Computed values

Q: What does HSE06 give for the barium–niobium complex (Ba_Hf–Nb_Hf) in monoclinic HfO2 (space group P21/c) (charge -2, spin 1/2, about C1 symmetry, nucleus: Hf with 7 O at 2.05 to 2.23 Å, 3.37 Å from the atom with the most spin) (remark: hardly checked against measurements for such a metal; the isotropic part lacks core polarization)?
A: The smallest-magnitude principal value of the ¹⁷⁷Hf hyperfine tensor is 15.2 MHz, the intermediate-magnitude principal value of the ¹⁷⁷Hf hyperfine tensor is 15.8 MHz and the ¹⁷⁷Hf A-tensor eigenvalue of largest magnitude is 16.5 MHz.